DFT results

V_O–H complex near the m-HfO2(001)/a-SiO2 interface, 2.5 Å from interface 1 in m-HfO2 | r2SCAN (remark: one site in one model; a metastable level in HSE06; includes a wider rearrangement of the stack; the same calculation in HSE06 missed its lab check) | (0/-1) charge transition level above the VBM of monoclinic HfO2 3.71 eV